Simulation summary

formula & case & functional & remark & result \\
\hline
reduced-density amorphous InGaZnO$_{4}$ (ρ = 5.24 g cm⁻³) & O atom (bonded to 2 In and 1 Ga; 3.08 Å from the defect) at an O vacancy holding two H (charge 0; as two H on metals; the missing O was bonded to 2 In and 1 Ga; nearest metals Ga at 1.8 Å, In at 2.3 Å, In at 2.4 Å, Ga at 3.2 Å and Ga at 3.4 Å) & DFT-r2SCAN & such values missed their lab check; a learned potential made the glass & ¹⁷O C_Q 5.00 MHz; electric field gradient asymmetry parameter 0.71 \\
amorphous multicomponent oxide with In, Ga and Zn cations in a mole ratio of 1:2:1 & O atom (bonded to 2 In, 1 Ga and 1 Zn at 1.84 to 2.47 Å), no defects, quench #3 & r2SCAN with semicore states & such values missed their lab check; a learned potential made the glass; the sign means little, as η is near 1 & ¹⁷O C_Q -2.87 MHz \\
non-crystalline Ga-Zn oxide of metal composition Ga:Zn = 5:1 & O atom (bonded to 2 Ga and 2 Zn at 1.90 to 2.12 Å), no defects, quench #1 & r2SCAN with semicore states & such values missed their lab check; a learned potential made the glass & ¹⁷O C_Q 2.40 MHz \\
amorphous multicomponent oxide with In, Ga and Zn cations in a mole ratio of 4:1:1 & O atom (bonded to 3 In and 1 Zn; 3.83 Å from the defect) at interstitial H (charge -1; as H on metal; nearest metals In at 1.7 Å, In at 2.1 Å, In at 3.1 Å, Ga at 3.2 Å and Ga at 3.4 Å) & HSE06 on r2SCAN geometries & such values missed their lab check; a learned potential made the glass; usually not the lowest form at this charge & ¹⁷O C_Q 5.40 MHz \\
amorphous multicomponent oxide with In, Ga and Zn cations in a mole ratio of 5:1:6 & O atom (bonded to 3 In and 1 Zn at 1.98 to 2.28 Å), no defects, quench #3 & r2SCAN with semicore states & such values missed their lab check; a learned potential made the glass & ¹⁷O C_Q 2.99 MHz \\
non-crystalline In-Zn oxide of metal composition In:Zn = 1:1 & O atom (bonded to 4 In; 3.21 Å from the defect) at interstitial H (charge -1; as a hydroxyl; nearest metals In at 2.6 Å, In at 2.6 Å, Zn at 2.7 Å, In at 2.7 Å and Zn at 2.7 Å) & LAK on r2SCAN geometries & such values missed their lab check; a learned potential made the glass; the structure isn't a minimum in HSE06; it may ionize in a larger cell; metals trap two of the electrons, and in HSE06 such forms are almost never as stable as charge +1; includes a lasting rearrangement of the glass & ¹⁷O C_Q -1.74 MHz \\
amorphous In-Ga-Zn oxide (In:Ga:Zn = 1:3:2) & O atom (neighbours Ga at 1.85 Å (which has 4 O), Zn at 1.90 Å (4 O), Zn at 1.92 Å (4 O), In at 2.63 Å (4 O); 3.37 Å from the defect) at an O vacancy holding one H (charge -1; as H on metal; the missing O was bonded to 2 In and 1 Ga; nearest metals In at 1.4 Å, In at 1.8 Å, Ga at 2.3 Å, Zn at 3.4 Å and Zn at 3.4 Å) & HSE06 on r2SCAN geometries & such values missed their lab check; a learned potential made the glass; metals trap two of the electrons, and in HSE06 such forms are almost never as stable as charge +1 & ¹⁷O C_Q 3.96 MHz; electric field gradient asymmetry parameter 0.64 \\
non-crystalline Ga-Zn oxide of metal composition Ga:Zn = 1:5 & O atom (neighbours Ga at 1.81 Å (which has 5 O), Ga at 1.83 Å (4 O), Zn at 1.92 Å (4 O); 3.01 Å from the defect) at an O vacancy holding one H (charge -1; as H on metal; the missing O was bonded to 2 Ga and 1 Zn; nearest metals Ga at 1.7 Å, Zn at 1.8 Å, Ga at 2.5 Å, Zn at 3.1 Å and Zn at 3.3 Å) & LAK on r2SCAN geometries & such values missed their lab check; a learned potential made the glass; metals trap two of the electrons, and in HSE06 such forms are almost never as stable as charge +1 & ¹⁷O C_Q 3.51 MHz; electric field gradient asymmetry parameter 0.47 \\
amorphous multicomponent oxide with In, Ga and Zn cations in a mole ratio of 4:2:3 & O atom (bonded to 3 In at 2.08 to 2.15 Å), no defects, quench #2 & HSE06 on r2SCAN geometries & such values missed their lab check; a learned potential made the glass & ¹⁷O C_Q 5.65 MHz \\
non-crystalline In-Zn oxide of metal composition In:Zn = 1:5 & O atom (bonded to 4 Zn; 3.89 Å from the defect) at interstitial H (charge -1; as H on metal; nearest metals Zn at 1.6 Å, Zn at 1.7 Å, Zn at 2.7 Å, Zn at 2.7 Å and Zn at 2.8 Å) & LAK on r2SCAN geometries & such values missed their lab check; a learned potential made the glass; usually not the lowest form at this charge & ¹⁷O C_Q 2.52 MHz \\
amorphous In-Ga-Zn oxide (In:Ga:Zn = 1:1:4) & O atom (bonded to 1 In and 3 Zn at 1.99 to 2.15 Å), defect-free, quenched sample 1 & r2SCAN with semicore states & such values missed their lab check; a learned potential made the glass; the sign means little, as η is near 1 & ¹⁷O C_Q -1.80 MHz \\
amorphous Ga$_{2}$O$_{3}$ (a-Ga$_{2}$O$_{3}$) & O atom (bonded to 3 Ga; 3.84 Å from the defect) at interstitial H (charge -1; as a hydroxyl; nearest metals Ga at 2.2 Å, Ga at 2.7 Å, Ga at 3.0 Å, Ga at 3.2 Å and Ga at 3.3 Å) & DFT-r2SCAN & such values missed their lab check; a learned potential made the glass; metals trap two of the electrons, and in HSE06 such forms are almost never as stable as charge +1; includes a lasting rearrangement of the glass & ¹⁷O C_Q 6.45 MHz; electric field gradient asymmetry parameter 0.34 \\
amorphous multicomponent oxide with In, Ga and Zn cations in a mole ratio of 3:1:1 & O atom (bonded to 2 Ga and 1 Zn at 1.82 to 1.91 Å), no defects, quench #3 & DFT-r2SCAN & such values missed their lab check; a learned potential made the glass & ¹⁷O C_Q 4.56 MHz; electric field gradient asymmetry parameter 0.53 \\
amorphous In-Ga oxide (In:Ga = 1:1) & O atom (bonded to 1 In and 2 Ga at 1.80 to 2.06 Å), defect-free, quenched sample 4 & r2SCAN with semicore states & such values missed their lab check; a learned potential made the glass & ¹⁷O C_Q 5.12 MHz \\
amorphous multicomponent oxide with In, Ga and Zn cations in a mole ratio of 5:1:3 & O atom (bonded to 3 In and 1 Zn at 2.12 to 2.20 Å), no defects, quench #1 & r2SCAN with semicore states & such values missed their lab check; a learned potential made the glass & ¹⁷O C_Q 2.88 MHz \\
amorphous In-Ga-Zn oxide (In:Ga:Zn = 3:1:2) & O atom (of a hydroxyl; neighbours Zn at 2.01 Å (which has 6 O), In at 2.18 Å (5 O), In at 2.36 Å (6 O); H at 0.967 Å; 0.97 Å from the defect) at interstitial H (charge +1; as a hydroxyl; nearest metals Zn at 2.4 Å, In at 2.5 Å, Ga at 2.6 Å, Ga at 2.9 Å and In at 2.9 Å) & DFT-r2SCAN & such values missed their lab check; a learned potential made the glass; includes a lasting rearrangement of the glass & ¹⁷O C_Q -6.36 MHz; electric field gradient asymmetry parameter 0.68 \\